Calculations on ordered Hf0.5Ti0.5W2 [F-43m, No. 216] with GGA-PBEsol yield a mass per unit volume of 15.29 g cm⁻³, an E_compound − E_competing phases of 71 meV/atom and a DOS at the Fermi level of 0.42 per eV per atom. Calculations on InGa2AlO6 [C2/c, No. 15] with r²SCAN yield a hole polaron level above the VBM of 1.66 eV and a self-trapping energy EST of a hole of 0.58 eV.